compound & symmetry & method & result \\
\hline
Sn3W4S11 & P-3 & r2SCAN+rVV10 & atomic volume 22.1 Å³ per atom \\
orthorhombic CdO$_{5}$Sn$_{2}$ & Cmcm & hybrid DFT (HSE06) & magnetic moment per atom 0.00 μB per atom \\